Relaxed structures from a DFT study of these cases:
- a C dangling bond (backed by three Si) with N in place of the C near the interface of Al2O3 on 4H-SiC(0001)
- a C dangling bond (backed by three Si) near the interface of Al2O3 on 4H-SiC(0001)

They can include metastable forms and reference structures, such as a clean host or a free molecule. Learned potentials proposed many of the starting structures, and made any amorphous part.

A periodic cell (Al50C74H3NO81Si75), relaxed in r2SCAN:
284
Lattice="11.0974 0 0 -0.4268 11.0892 0 0.2194 0.2714 24.2736" pbc="T T T"
C 8.138 0.798 0.12
C 10.326 3.065 0.22
C 7.288 3.714 0.212
C 4.283 4.396 0.177
C 6.472 6.652 0.219
C 0.433 8.203 0.204
C 5.561 9.649 0.172
C 0.041 0.081 0.291
C 3.423 7.494 0.275
C 8.664 8.907 0.256
C 2.602 10.484 0.283
N 5.16 1.516 0.421
C 2.236 2.317 0.368
C 1.285 5.223 0.372
C 9.445 5.964 0.422
Si 6.431 0.299 0.791
Si 8.599 2.51 0.791
Si 5.588 3.208 0.841
Si 4.735 6.165 0.764
Si 6.875 8.405 0.786
Si 0.465 1.825 0.882
Si 7.71 5.434 0.899
Si 1.694 7.005 0.865
Si 3.913 9.193 0.9
Si 0.87 9.898 0.886
Si 8.975 10.678 0.854
Si 3.539 1.076 0.978
Si 2.632 4.041 0.997
Si 10.697 4.729 1.05
Si 9.903 7.691 0.983
C 6.456 0.29 2.717
C 8.591 2.513 2.724
C 5.594 3.259 2.749
C 4.726 6.213 2.703
C 6.894 8.432 2.707
C 3.463 1.049 2.822
C 0.484 1.794 2.776
C 2.609 4.014 2.844
C 7.721 5.461 2.785
C 1.741 6.958 2.773
C 9.871 7.697 2.837
C 3.88 9.194 2.774
C 0.905 9.917 2.776
C 9.011 10.66 2.752
C 10.709 4.732 2.88
Si 1.749 0.55 3.416
Si 9.861 1.295 3.392
Si 6.883 2.019 3.367
Si 3.905 2.779 3.437
Si 8.987 4.226 3.431
Si 6.008 4.985 3.386
Si 3.038 5.749 3.413
Si 8.149 7.196 3.402
Si 5.175 7.937 3.356
Si 2.177 8.682 3.41
Si 10.289 9.433 3.414
Si 7.303 10.156 3.372
Si 4.334 10.902 3.413
Si 0.902 3.502 3.459
Si 0.051 6.47 3.459
C 1.753 0.549 5.306
C 9.864 1.294 5.293
C 6.876 2.023 5.276
C 3.895 2.77 5.318
C 0.905 3.503 5.334
C 8.999 4.239 5.317
C 6.013 4.989 5.287
C 3.038 5.735 5.308
C 0.05 6.465 5.335
C 8.15 7.204 5.296
C 5.17 7.941 5.268
C 2.182 8.68 5.304
C 10.291 9.432 5.303
C 7.302 10.155 5.275
C 4.32 10.899 5.3
Si 6.454 0.297 5.915
Si 3.463 1.041 5.927
Si 0.474 1.776 5.938
Si 8.574 2.515 5.928
Si 5.607 3.263 5.921
Si 2.615 4.005 5.94
Si 10.713 4.735 5.946
Si 7.722 5.48 5.925
Si 4.745 6.223 5.925
Si 1.758 6.958 5.946
Si 9.859 7.704 5.928
Si 6.872 8.435 5.917
Si 3.893 9.171 5.923
Si 0.903 9.911 5.932
Si 9.005 10.658 5.918
C 6.444 0.295 7.801
C 3.463 1.042 7.81
C 0.479 1.774 7.821
C 8.571 2.517 7.817
C 5.61 3.268 7.809
C 2.615 4.001 7.825
C 10.716 4.734 7.828
C 7.733 5.486 7.808
C 4.747 6.223 7.816
C 1.758 6.949 7.83
C 9.862 7.705 7.806
C 6.869 8.435 7.808
C 3.888 9.173 7.818
C 0.907 9.903 7.816
C 9.004 10.658 7.804
Si 8.139 0.788 8.442
Si 5.176 1.539 8.428
Si 2.191 2.274 8.45
Si 10.282 3 8.441
Si 4.326 4.495 8.444
Si 9.437 5.986 8.448
Si 8.575 8.931 8.442
Si 10.721 11.131 8.438
Si 7.311 3.776 8.459
Si 1.329 5.223 8.462
Si 6.457 6.708 8.46
Si 3.464 7.449 8.459
Si 0.472 8.176 8.454
Si 5.595 9.661 8.462
Si 2.609 10.411 8.454
C 8.117 0.782 10.338
C 5.175 1.551 10.3
C 10.27 2.987 10.323
C 4.326 4.488 10.34
C 9.455 6.001 10.32
C 6.464 6.703 10.348
C 0.481 8.163 10.348
C 8.571 8.938 10.321
C 10.725 11.117 10.322
C 2.197 2.28 10.361
C 7.32 3.797 10.376
C 1.328 5.205 10.367
C 3.454 7.443 10.358
C 5.584 9.655 10.369
C 2.608 10.423 10.36
Si 0.474 1.762 10.909
Si 8.552 2.503 10.903
Si 5.619 3.267 10.929
Si 10.69 4.728 10.948
Si 8.995 10.656 10.914
Si 6.403 0.295 10.983
Si 3.487 1.065 10.962
Si 2.623 4.003 10.953
Si 7.785 5.541 11.04
Si 4.761 6.219 10.954
Si 1.749 6.92 10.971
Si 9.855 7.723 10.966
Si 6.872 8.423 11.004
Si 3.876 9.165 10.964
Si 0.905 9.883 10.955
H 0.503 1.714 12.383
H 4.727 6.191 12.446
O 10.585 4.673 12.532
O 9.071 10.739 12.549
O 6.18 0.349 12.616
O 3.63 1.154 12.64
O 8.432 2.444 12.565
O 5.605 3.196 12.602
O 2.772 4.018 12.635
O 1.83 6.873 12.636
O 9.746 7.9 12.62
O 6.91 8.287 12.603
O 3.754 9.256 12.617
O 0.886 9.686 12.601
O 8.006 5.701 12.674
Al 4.249 10.831 13.481
Al 4.007 2.904 13.568
Al 8.115 7.433 13.564
Al 9.352 4.124 13.662
Al 2.006 8.491 13.68
Al 10.168 9.443 13.694
Al 9.566 1.058 13.753
Al 6.903 2.365 13.756
Al 2.551 5.433 13.931
O 10.323 2.635 14.137
O 10.489 11.135 14.407
O 7.963 1.033 14.609
O 5.138 1.95 14.64
O 7.735 3.776 14.594
O 8.698 8.918 14.621
O 2.715 10.155 14.601
O 3.934 4.402 14.732
O 2.877 7.095 14.731
O 0.468 8.76 14.777
O 2.042 1.707 14.873
Al 1.102 11.08 14.871
O 1.263 4.569 14.961
Al 0.705 2.821 15.054
O 9.759 5.246 15.051
O 5.158 10.459 15.134
O 7.617 6.828 15.242
Al 7.937 5.144 15.732
Al 6.688 11.182 15.78
Al 0.133 5.507 15.98
Al 3.827 9.621 16.065
Al 8.146 8.389 16.223
Al 4.743 1.389 16.252
Al 4.443 4.407 16.418
Al 2.841 7.172 16.49
O 10.959 2.399 16.632
O 0.976 6.899 16.636
Al 0.373 8.626 16.603
O 0.59 10.692 16.614
O 6.234 4.392 16.76
O 4.533 8.008 16.824
O 2.312 8.893 16.847
O 6.403 1.387 16.896
O 7.368 10.017 16.901
O 3.476 11.129 17.024
O 4.053 2.788 17.137
O 9.703 8.466 17.152
O 8.885 5.068 17.319
O 3.254 5.543 17.268
Al 0.235 0.955 17.566
O 0.343 4.712 17.636
Al 6.851 2.953 17.696
O 7.291 7.447 17.719
Al 10.038 3.575 17.753
Al 1.923 10.453 17.852
O 8.531 2.629 18.092
Al 5.627 7.78 18.206
O 1.849 1.11 18.377
Al 1.876 5.178 18.412
Al 8.643 6.479 18.363
O 9.659 11.225 18.543
Al 3.282 2.127 18.581
O 0.581 9.074 18.616
Al 7.122 10.314 18.684
O 5.543 9.484 18.887
Al 9.899 9.08 18.977
O 10.64 2.613 19.23
O 2.381 3.567 19.205
O 2.697 10.001 19.345
Al 9.15 1.463 19.402
O 6.159 3.461 19.358
O 9.825 7.241 19.421
O 4.602 1.194 19.473
O 5.359 6.461 19.517
O 7.371 0.811 19.553
O 8.186 9.3 19.612
O 1.692 6.44 19.682
Al 4.308 10.476 19.664
O 8.134 5.509 19.769
Al 1.781 8.424 19.829
Al 6.473 5.117 19.944
Al 1.018 2.837 20.114
Al 5.918 2.051 20.462
O 3.378 8.127 20.606
Al 9.436 6.289 20.925
O 10.206 9.702 20.948
O 1.532 1.366 21.043
Al 4.426 6.892 21.064
O 9.623 1.163 21.203
O 0.676 4.183 21.184
Al 1.51 5.813 21.429
Al 8.516 9.189 21.407
O 4.509 10.331 21.427
Al 11.165 0.264 21.486
O 1.367 9.101 21.515
O 4.44 2.552 21.606
O 3.429 5.465 21.607
O 11.026 6.85 21.734
O 8.283 7.398 21.712
O 7.217 2.347 21.777
O 6.442 5.149 21.784
O 5.728 7.889 21.854
O 9.247 4.692 22.022
Al 3.027 9.331 22.037
O 7.27 10.365 21.966
Al 3.014 1.44 22.124
Al 8.255 0.951 22.375
Al 7.652 3.954 22.517
Al -0.004 8.531 22.524
Al 5.751 9.613 22.48
Al 3.959 4.05 22.612
Al 6.883 6.791 22.565
Al 10.844 4.198 22.732
O 2.762 10.958 23.034
O 0.385 0.346 23.141
O 3.513 8.034 23.122
O 9.363 9.151 23.116
O 2.607 2.818 23.166
O 1.225 5.256 23.218
H 9.72 6.283 23.609

A periodic cell (Al50C74H3NO81Si75, charge +2), relaxed in r2SCAN:
284
Lattice="11.0974 0 0 -0.4268 11.0892 0 0.2194 0.2714 24.2736" pbc="T T T"
C 8.133 0.8 0.115
C 10.318 3.063 0.209
C 7.282 3.718 0.205
C 4.279 4.406 0.173
C 6.47 6.661 0.213
C 0.427 8.206 0.196
C 8.667 8.907 0.245
C 5.559 9.656 0.168
C 0.03 0.069 0.268
C 3.417 7.51 0.268
C 2.599 10.496 0.27
N 5.157 1.522 0.418
C 2.231 2.321 0.354
C 1.275 5.222 0.355
C 9.44 5.966 0.417
Si 6.426 0.304 0.785
Si 8.593 2.513 0.785
Si 5.587 3.213 0.835
Si 4.735 6.168 0.761
Si 6.864 8.411 0.787
Si 0.465 1.836 0.872
Si 7.705 5.434 0.894
Si 1.692 7.006 0.861
Si 3.915 9.203 0.899
Si 0.881 9.892 0.884
Si 8.96 10.69 0.86
Si 3.541 1.084 0.975
Si 2.637 4.045 0.991
Si 10.691 4.726 1.043
Si 9.906 7.688 0.982
C 6.45 0.296 2.714
C 8.584 2.517 2.719
C 5.587 3.265 2.744
C 4.719 6.221 2.698
C 6.888 8.438 2.706
C 3.457 1.054 2.818
C 0.476 1.792 2.765
C 2.601 4.018 2.836
C 7.715 5.466 2.78
C 1.735 6.96 2.769
C 9.867 7.7 2.834
C 3.874 9.201 2.772
C 0.899 9.92 2.769
C 9.002 10.663 2.751
C 10.701 4.732 2.874
Si 1.748 0.552 3.414
Si 9.855 1.299 3.389
Si 6.878 2.022 3.364
Si 3.903 2.782 3.436
Si 8.981 4.228 3.428
Si 6.005 4.986 3.385
Si 3.035 5.751 3.415
Si 8.144 7.197 3.399
Si 5.172 7.94 3.357
Si 2.176 8.684 3.409
Si 10.284 9.434 3.412
Si 7.296 10.16 3.372
Si 4.332 10.907 3.413
Si 0.898 3.504 3.455
Si 0.046 6.468 3.456
C 1.746 0.553 5.302
C 9.857 1.3 5.288
C 6.869 2.028 5.272
C 3.888 2.776 5.315
C 0.898 3.506 5.329
C 8.992 4.243 5.313
C 6.005 4.994 5.283
C 3.031 5.738 5.306
C 0.044 6.468 5.33
C 8.143 7.208 5.291
C 5.163 7.945 5.266
C 2.175 8.683 5.299
C 10.285 9.437 5.298
C 7.295 10.16 5.273
C 4.313 10.904 5.297
Si 6.445 0.305 5.915
Si 3.454 1.047 5.929
Si 0.465 1.782 5.939
Si 8.564 2.522 5.928
Si 5.598 3.27 5.923
Si 2.605 4.011 5.943
Si 10.703 4.741 5.946
Si 7.712 5.487 5.924
Si 4.736 6.229 5.928
Si 1.748 6.963 5.947
Si 9.85 7.711 5.926
Si 6.863 8.442 5.917
Si 3.884 9.178 5.923
Si 0.893 9.918 5.932
Si 8.997 10.665 5.917
C 6.44 0.297 7.797
C 3.458 1.045 7.808
C 0.474 1.777 7.819
C 8.565 2.52 7.814
C 5.604 3.271 7.807
C 2.609 4.004 7.824
C 10.71 4.736 7.825
C 7.727 5.488 7.804
C 4.741 6.225 7.814
C 1.752 6.951 7.827
C 9.857 7.708 7.801
C 6.864 8.438 7.803
C 3.882 9.175 7.815
C 0.902 9.905 7.813
C 9.001 10.662 7.8
Si 8.131 0.794 8.447
Si 5.167 1.544 8.434
Si 10.273 3.006 8.447
Si 8.566 8.939 8.445
Si 10.714 11.138 8.443
Si 2.183 2.28 8.457
Si 7.301 3.782 8.466
Si 4.317 4.5 8.453
Si 1.32 5.228 8.468
Si 9.428 5.993 8.451
Si 6.446 6.715 8.463
Si 3.455 7.454 8.464
Si 0.464 8.182 8.458
Si 5.585 9.667 8.464
Si 2.601 10.416 8.46
C 8.113 0.785 10.336
C 5.171 1.553 10.299
C 10.266 2.988 10.323
C 4.32 4.489 10.342
C 9.447 6.006 10.316
C 6.457 6.707 10.343
C 0.476 8.165 10.345
C 8.566 8.942 10.318
C 10.724 11.119 10.321
C 2.195 2.281 10.36
C 7.313 3.802 10.375
C 1.321 5.207 10.367
C 3.45 7.444 10.356
C 5.579 9.656 10.361
C 2.605 10.423 10.357
Si 0.475 1.761 10.918
Si 8.55 2.504 10.915
Si 5.615 3.265 10.945
Si 8.996 10.658 10.925
Si 6.404 0.292 10.991
Si 3.486 1.061 10.972
Si 2.62 4.002 10.966
Si 10.686 4.726 10.954
Si 4.759 6.217 10.964
Si 1.747 6.918 10.981
Si 9.856 7.722 10.976
Si 6.872 8.423 11.009
Si 3.876 9.162 10.973
Si 0.905 9.879 10.965
Si 7.781 5.542 11.05
H 0.507 1.716 12.39
O 10.566 4.682 12.533
H 4.731 6.195 12.453
O 6.177 0.341 12.613
O 3.627 1.146 12.641
O 8.425 2.451 12.567
O 5.594 3.192 12.608
O 2.763 4.016 12.639
O 1.826 6.873 12.637
O 9.742 7.903 12.62
O 6.903 8.297 12.604
O 3.76 9.256 12.617
O 0.887 9.677 12.602
O 9.069 10.745 12.552
O 7.99 5.72 12.671
Al 4.252 10.826 13.494
Al 3.984 2.89 13.592
Al 8.107 7.443 13.574
Al 9.357 4.117 13.684
Al 1.998 8.485 13.698
Al 10.178 9.439 13.711
Al 9.572 1.053 13.769
Al 6.9 2.374 13.771
Al 2.553 5.431 13.947
O 10.334 2.632 14.132
O 10.51 11.136 14.399
O 7.964 1.036 14.608
O 5.14 1.942 14.64
O 7.738 3.781 14.596
O 8.695 8.926 14.619
O 2.713 10.158 14.601
O 3.932 4.399 14.734
O 2.876 7.096 14.732
O 0.463 8.737 14.779
O 2.065 1.736 14.852
Al 1.121 11.109 14.878
O 1.259 4.578 14.961
Al 0.712 2.832 15.058
O 9.758 5.249 15.057
O 5.161 10.455 15.135
O 7.615 6.834 15.243
Al 7.928 5.149 15.739
Al 6.691 11.181 15.779
Al 0.132 5.515 15.986
Al 3.83 9.622 16.07
Al 8.147 8.393 16.225
Al 4.75 1.391 16.26
Al 4.449 4.413 16.42
Al 2.847 7.174 16.493
O 10.968 2.397 16.628
Al 0.381 8.623 16.605
O 0.603 10.71 16.61
O 0.985 6.897 16.651
O 6.242 4.398 16.754
O 4.535 8.013 16.821
O 2.314 8.897 16.848
O 6.41 1.386 16.897
O 7.371 10.019 16.902
O 3.48 11.132 17.028
O 4.062 2.792 17.137
O 9.708 8.47 17.145
O 8.882 5.064 17.323
O 3.262 5.547 17.268
Al 0.242 0.962 17.575
O 0.342 4.71 17.636
Al 6.861 2.957 17.685
Al 10.04 3.574 17.747
O 7.298 7.451 17.719
Al 1.926 10.459 17.854
O 8.538 2.621 18.085
Al 5.633 7.784 18.196
O 1.853 1.118 18.393
Al 1.877 5.183 18.401
Al 8.647 6.478 18.36
Al 3.288 2.137 18.578
O 0.579 9.084 18.615
O 9.674 11.217 18.555
Al 7.117 10.32 18.68
O 5.544 9.484 18.891
Al 9.895 9.083 18.955
O 10.645 2.607 19.226
O 2.388 3.575 19.207
O 6.169 3.461 19.349
O 2.698 9.999 19.348
Al 9.155 1.463 19.396
O 9.823 7.25 19.42
O 4.601 1.198 19.478
O 5.362 6.46 19.504
O 7.37 0.815 19.562
O 8.188 9.311 19.607
O 1.692 6.445 19.676
Al 4.308 10.483 19.656
O 8.137 5.514 19.773
Al 1.78 8.425 19.818
Al 6.476 5.115 19.929
Al 1.026 2.834 20.104
Al 5.937 2.046 20.444
O 3.37 8.124 20.612
Al 9.433 6.294 20.916
Al 4.428 6.885 21.032
O 10.202 9.686 20.977
O 1.529 1.369 21.063
O 9.628 1.161 21.201
O 0.681 4.18 21.181
Al 1.513 5.813 21.409
Al 8.502 9.189 21.39
O 4.499 10.34 21.428
Al 11.168 0.259 21.464
O 1.366 9.112 21.51
O 4.452 2.561 21.605
O 3.428 5.473 21.606
O 11.026 6.845 21.737
O 8.282 7.403 21.714
O 7.22 2.348 21.778
O 6.433 5.15 21.779
O 5.713 7.888 21.854
O 9.243 4.697 22.023
Al 3.025 9.333 22.019
O 7.266 10.363 21.969
Al 3.039 1.448 22.104
Al 8.253 0.95 22.359
Al 7.648 3.957 22.503
Al -0.015 8.538 22.492
Al 5.742 9.613 22.468
Al 3.972 4.058 22.595
Al 6.875 6.792 22.551
Al 10.838 4.2 22.712
O 2.748 10.967 23.038
O 0.329 0.293 23.144
O 3.506 8.059 23.134
O 9.341 9.137 23.132
O 2.615 2.818 23.166
O 1.222 5.254 23.218
H 9.712 6.29 23.603

A periodic cell (Al50C74H3NO81Si75, charge +1, net moment 1 μB), relaxed in r2SCAN:
284
Lattice="11.0974 0 0 -0.4268 11.0892 0 0.2194 0.2714 24.2736" pbc="T T T"
C 8.137 0.798 0.118
C 10.324 3.062 0.216
C 7.287 3.714 0.209
C 4.282 4.4 0.175
C 6.471 6.654 0.216
C 0.43 8.204 0.201
C 5.561 9.65 0.171
C 0.037 0.076 0.279
C 3.421 7.502 0.273
C 8.665 8.905 0.252
C 2.601 10.49 0.276
N 5.161 1.518 0.421
C 2.236 2.318 0.361
C 1.281 5.221 0.364
C 9.444 5.964 0.42
Si 6.43 0.3 0.788
Si 8.598 2.509 0.788
Si 5.589 3.209 0.839
Si 4.737 6.165 0.763
Si 6.871 8.405 0.786
Si 0.468 1.829 0.878
Si 7.709 5.432 0.897
Si 1.694 7.005 0.864
Si 3.915 9.197 0.901
Si 0.877 9.894 0.885
Si 8.97 10.68 0.856
Si 3.542 1.079 0.977
Si 2.636 4.041 0.995
Si 10.695 4.725 1.047
Si 9.905 7.688 0.983
C 6.454 0.292 2.716
C 8.589 2.514 2.722
C 5.592 3.26 2.748
C 4.724 6.216 2.702
C 6.892 8.433 2.707
C 3.462 1.051 2.821
C 0.482 1.792 2.772
C 2.607 4.015 2.841
C 7.719 5.462 2.783
C 1.739 6.958 2.772
C 9.87 7.697 2.836
C 3.879 9.197 2.774
C 0.904 9.918 2.772
C 9.008 10.66 2.752
C 10.706 4.731 2.878
Si 1.75 0.55 3.416
Si 9.859 1.295 3.391
Si 6.882 2.019 3.367
Si 3.906 2.779 3.437
Si 8.986 4.225 3.43
Si 6.008 4.984 3.386
Si 3.038 5.749 3.416
Si 8.148 7.195 3.401
Si 5.175 7.938 3.358
Si 2.178 8.682 3.411
Si 10.288 9.432 3.414
Si 7.301 10.156 3.372
Si 4.335 10.903 3.414
Si 0.901 3.502 3.458
Si 0.049 6.468 3.459
C 1.751 0.55 5.305
C 9.862 1.296 5.291
C 6.874 2.024 5.275
C 3.893 2.772 5.317
C 0.903 3.503 5.332
C 8.997 4.24 5.316
C 6.011 4.991 5.285
C 3.035 5.736 5.308
C 0.048 6.465 5.333
C 8.148 7.205 5.294
C 5.168 7.942 5.268
C 2.18 8.681 5.302
C 10.29 9.433 5.301
C 7.3 10.157 5.274
C 4.318 10.901 5.299
Si 6.451 0.3 5.916
Si 3.46 1.043 5.93
Si 0.47 1.778 5.94
Si 8.571 2.518 5.93
Si 5.604 3.266 5.923
Si 2.611 4.007 5.943
Si 10.709 4.737 5.947
Si 7.718 5.482 5.926
Si 4.742 6.225 5.928
Si 1.755 6.96 5.948
Si 9.856 7.706 5.929
Si 6.869 8.437 5.919
Si 3.889 9.174 5.925
Si 0.899 9.914 5.933
Si 9.002 10.66 5.919
C 6.444 0.295 7.8
C 3.462 1.042 7.81
C 0.478 1.775 7.821
C 8.569 2.518 7.817
C 5.608 3.268 7.809
C 2.613 4.001 7.825
C 10.714 4.734 7.827
C 7.731 5.486 7.807
C 4.745 6.223 7.816
C 1.756 6.949 7.829
C 9.861 7.706 7.804
C 6.868 8.435 7.806
C 3.886 9.173 7.817
C 0.906 9.903 7.816
C 9.004 10.659 7.803
Si 8.136 0.79 8.446
Si 5.173 1.54 8.432
Si 10.279 3.002 8.445
Si 4.323 4.496 8.45
Si 8.572 8.934 8.445
Si 10.719 11.133 8.442
Si 2.188 2.276 8.455
Si 7.307 3.778 8.464
Si 1.326 5.224 8.467
Si 9.434 5.988 8.451
Si 6.453 6.71 8.463
Si 3.461 7.45 8.463
Si 0.469 8.178 8.457
Si 5.592 9.663 8.464
Si 2.606 10.413 8.459
C 8.117 0.782 10.338
C 5.174 1.551 10.301
C 10.269 2.986 10.324
C 4.325 4.488 10.342
C 9.452 6.003 10.319
C 6.462 6.704 10.347
C 0.48 8.163 10.348
C 8.57 8.939 10.32
C 10.726 11.117 10.323
C 2.197 2.279 10.361
C 7.318 3.798 10.376
C 1.326 5.205 10.368
C 3.453 7.442 10.358
C 5.583 9.655 10.366
C 2.608 10.422 10.36
Si 0.475 1.761 10.914
Si 8.552 2.503 10.909
Si 5.619 3.265 10.938
Si 8.996 10.656 10.92
Si 6.405 0.293 10.988
Si 3.488 1.062 10.968
Si 2.622 4.002 10.96
Si 10.689 4.727 10.952
Si 7.784 5.541 11.046
Si 4.761 6.218 10.96
Si 1.749 6.918 10.977
Si 9.856 7.721 10.972
Si 6.873 8.422 11.007
Si 3.877 9.162 10.969
Si 0.906 9.88 10.961
H 0.506 1.714 12.388
H 4.731 6.192 12.45
O 10.578 4.676 12.533
O 6.18 0.344 12.615
O 3.63 1.149 12.642
O 8.43 2.446 12.567
O 5.602 3.193 12.605
O 2.769 4.016 12.637
O 1.829 6.872 12.637
O 9.745 7.9 12.621
O 6.908 8.291 12.604
O 3.758 9.254 12.618
O 0.888 9.681 12.602
O 9.072 10.74 12.551
O 7.999 5.709 12.673
Al 4.252 10.827 13.488
Al 3.999 2.897 13.58
Al 8.112 7.437 13.569
Al 9.356 4.119 13.673
Al 2.003 8.487 13.689
Al 10.174 9.44 13.703
Al 9.57 1.054 13.761
Al 6.903 2.369 13.764
Al 2.553 5.431 13.939
O 10.33 2.632 14.136
O 10.499 11.134 14.405
O 7.965 1.033 14.61
O 5.141 1.946 14.641
O 7.738 3.777 14.596
O 8.698 8.92 14.621
O 2.716 10.155 14.602
O 3.934 4.399 14.734
O 2.878 7.094 14.732
O 0.467 8.748 14.778
O 2.053 1.718 14.865
Al 1.112 11.091 14.875
O 1.262 4.571 14.962
Al 0.709 2.824 15.057
O 9.76 5.246 15.055
O 5.16 10.457 15.135
O 7.617 6.83 15.243
Al 7.934 5.145 15.736
Al 6.691 11.18 15.781
Al 0.134 5.509 15.983
Al 3.83 9.62 16.069
Al 8.148 8.389 16.225
Al 4.747 1.389 16.256
Al 4.447 4.409 16.419
Al 2.845 7.171 16.492
O 10.964 2.397 16.632
O 0.982 6.897 16.644
Al 0.378 8.623 16.604
O 0.597 10.697 16.613
O 6.239 4.393 16.758
O 4.536 8.009 16.823
O 2.315 8.893 16.849
O 6.407 1.385 16.897
O 7.371 10.017 16.903
O 3.479 11.129 17.027
O 4.059 2.788 17.137
O 9.707 8.466 17.15
O 8.884 5.064 17.322
O 3.259 5.544 17.268
Al 0.239 0.955 17.569
O 0.344 4.71 17.637
Al 6.857 2.953 17.691
O 7.297 7.448 17.72
Al 10.04 3.573 17.751
Al 1.926 10.454 17.854
O 8.535 2.623 18.088
Al 5.632 7.781 18.201
O 1.851 1.112 18.385
Al 1.878 5.179 18.407
Al 8.647 6.477 18.362
Al 3.285 2.13 18.579
O 0.581 9.078 18.617
O 9.667 11.221 18.55
Al 7.121 10.315 18.683
O 5.545 9.482 18.89
Al 9.898 9.079 18.968
O 10.641 2.611 19.232
O 2.385 3.57 19.206
O 2.699 9.998 19.348
Al 9.154 1.462 19.4
O 6.165 3.459 19.354
O 9.825 7.244 19.422
O 4.602 1.194 19.476
O 5.362 6.459 19.511
O 7.372 0.811 19.559
O 8.189 9.304 19.611
O 1.693 6.441 19.68
Al 4.309 10.478 19.66
O 8.138 5.51 19.772
Al 1.782 8.423 19.825
Al 6.476 5.114 19.936
Al 1.023 2.834 20.11
Al 5.929 2.046 20.453
O 3.375 8.123 20.61
Al 9.436 6.289 20.922
Al 4.429 6.886 21.047
O 10.206 9.692 20.964
O 1.532 1.366 21.052
O 9.627 1.159 21.203
O 0.681 4.18 21.184
Al 1.513 5.812 21.42
Al 8.511 9.187 21.401
O 4.505 10.334 21.428
Al 11.168 0.26 21.476
O 1.368 9.104 21.514
O 4.448 2.555 21.606
O 3.431 5.467 21.607
O 11.027 6.845 21.738
O 8.283 7.399 21.713
O 7.22 2.346 21.779
O 6.439 5.147 21.782
O 5.721 7.886 21.855
O 9.247 4.692 22.024
Al 3.028 9.331 22.029
O 7.269 10.362 21.969
Al 3.028 1.442 22.114
Al 8.255 0.948 22.367
Al 7.652 3.954 22.511
Al -0.01 8.534 22.508
Al 5.747 9.611 22.475
Al 3.968 4.053 22.604
Al 6.88 6.789 22.558
Al 10.843 4.197 22.723
O 2.758 10.961 23.037
O 0.365 0.323 23.143
O 3.511 8.046 23.13
O 9.354 9.144 23.124
O 2.614 2.816 23.167
O 1.226 5.253 23.219
H 9.717 6.286 23.606
